First-principles data

TASK run on In3GaS2Te4 (P1) finished: calculated band gap = 2.27 eV
DFT-PBEsol run on WRu3Al2 (P4/mmm), (100) biaxial strain, ε = +2% (remark: without LO-TO splitting) finished: highest zone-center phonon frequency = 339 cm-1
r2SCAN+SOC run on Mo2AsP (Pmc2_1) finished: formation energy = -0.42 eV/atom
SOGGA11 run on BaCu3 (R-3m) (remark: doubtful) finished: mean Fermi velocity = 5.030 10⁵ m/s
DFT-PBEsol run on Sr2PdTeO6 (C2/m) finished: static dielectric constant = 12.7
DFT-PBEsol run on RuCu (P4/mmm), on the lattice of RuIr finished: mean distance to the nearest neighbour = 2.680 Å, mean distance from the Cu site to its 12 nearest neighbours = 2.683 Å
DFT-r2SCAN run on Ta2Nb7 (C2/m), (100) biaxial strain, ε = -1% finished: lowest optical phonon at the zone centre (negative if imaginary) = 81.63 cm⁻¹
DFT (LDA) run on In3AlP2Sb2 (Pmm2) (remark: doubtful: it includes the strain energy of another functional's geometry) finished: formation energy = -0.15 eV/atom
rVV10 run on K2YO6I (Fm-3m), +3% (001) biaxial strain, out-of-plane dimension fixed (remark: without LO-TO splitting) finished: highest zone-center phonon frequency = 692 cm-1
HSE03 run on Nb2RuMo2 (I4/mmm) finished: density of states within about 0.2 eV of the Fermi level = 0.560 states/eV per atom
PET-OMat-S (machine-learned potential) run on Y2Mn2IrRuGe4 (C222) finished: bulk modulus = 123 GPa
r2SCAN-L run on NiAl (P6/mmm) finished: density of states within about 0.2 eV of the Fermi level = 0.377 states/eV per atom
DFT-r2SCAN run on NaTaO3 (R3c) (remark: doubtful) finished: lattice thermal conductivity across the c axis at 300 K = 3.778 W/(m K)
DFT-r2SCAN run on KRb3Pt2H4 (P-4m2), uniaxially strained by -1.6% along [100] finished: volume = 25.9 Å³/atom
HISS+SOC run on Sc3AgGa5 (P-62m) finished: density of states within about 0.2 eV of the Fermi level = 0.343 states/eV per atom
DFT-r2SCAN run on CuAuSn (I4mm) finished: Drude plasma energy (mean over directions) = 7.468 eV, Drude plasma energy (in the basal plane) = 8.009 eV, Drude plasma energy (along c) = 6.246 eV, resistivity times mean free path, ρλ (mean over directions) = 10.88 10⁻¹⁶ Ω m², resistivity times mean free path, ρλ (in the basal plane) = 9.640 10⁻¹⁶ Ω m², resistivity times mean free path, ρλ (along c) = 14.65 10⁻¹⁶ Ω m²
PET-OMat-S (machine-learned potential) run on BaCaFe (P21/m) finished: shear modulus (Hill average) = 9.07 GPa, Young's modulus (Hill average) = 22.04 GPa, Poisson's ratio (Hill average) = 0.215, longitudinal speed of sound in a polycrystal = 2.658 km/s, transverse speed of sound in a polycrystal = 1.601 km/s, elastic Debye temperature = 158.9 K
PET-MAD-S 1.6 (machine-learned potential) run on Hg5Se2Te3 (R3m) finished: volume = 33.2 Å³/atom
HSE12 run on In3GaS3Se3 (R3), (0001) biaxial strain, ε = -2% finished: volume = 22.1 Å³/atom
r2SCAN+D3(BJ) run on GaAl2P2As (I-4m2), (001) biaxial strain, ε = +1.5% finished: volume = 21.4 Å³/atom
DFT-r2SCAN run on BeHg3TeS3 (R3m), uniaxially strained by -1.6% along [1-100] finished: calculated band gap = 0.68 eV
PET-MAD-S 1.6 (machine-learned potential) run on Ge5Si (I-4m2), (001) biaxial strain, ε = +1.6% finished: energy relative to the unstrained cell = 3.826 meV/atom, mean in-plane stress, positive in tension = 1.678 GPa
AM05 run on RbHS (Cmcm), at 6 GPa (remark: without LO-TO splitting) finished: highest zone-center phonon frequency = 2601 cm-1
DFT-PBEsol run on MgLa2N2 (I4/mmm) finished: density of states within about 0.2 eV of the Fermi level = 0.379 states/eV per atom, shear modulus (Hill average) = 56.82 GPa, Young's modulus (Hill average) = 141.6 GPa, elastic constant C11 = 166.9 GPa, elastic constant C12 = 73.09 GPa, elastic constant C13 = 57.45 GPa
evGW0@r2SCAN run on MgLa2GeO6 (R-3), under an applied pressure of 15 GPa finished: calculated band gap = 7.19 eV
MACE-MPA-0+D3(BJ) (machine-learned potential) run on Si2Se3S (P21) finished: shear modulus (Hill average) = 9.77 GPa, Young's modulus (Hill average) = 24.68 GPa, highest zone-centre vibration of the computed cell = 478.6 cm⁻¹, energy of mixing from SiS2 and SiSe2 in the P21/c structure = 8.996 meV/atom, Poisson's ratio (Hill average) = 0.263
DFT-r2SCAN run on ZrGe2N4 (R3m) finished: lowest optical phonon at the zone centre (negative if imaginary) = 88.89 cm⁻¹, mean lattice thermal conductivity at 300 K = 3.056 W/(m K), lattice thermal conductivity across the c axis at 300 K = 3.165 W/(m K), lattice thermal conductivity along the c axis at 300 K = 2.839 W/(m K), mean lattice thermal conductivity at 300 K with a single isotope of each element = 3.070 W/(m K)
DFT (LDA) run on CaNi3Al2 (P6/mmm) (remark: without LO-TO splitting) finished: highest zone-center phonon frequency = 407 cm-1
DFT-r2SCAN run on Pb2SnSTe2 (P3m1), +1.6% biaxial strain in the (0001) plane finished: energy relative to the unstrained cell = 3.322 meV/atom, mean in-plane stress, positive in tension = 1.053 GPa
DFT-PBEsol run on Cu2ZnCl4 (I-42m) (remark: without LO-TO splitting) finished: highest zone-center phonon frequency = 285 cm-1
WC run on MgLiTe2 (Amm2) finished: density of states within about 0.2 eV of the Fermi level = 0.433 states/eV per atom, mean Fermi velocity = 6.402 10⁵ m/s
MS-PBEl run on Ba2SnPbO6 (Fm-3m) finished: volume = 15.4 Å³/atom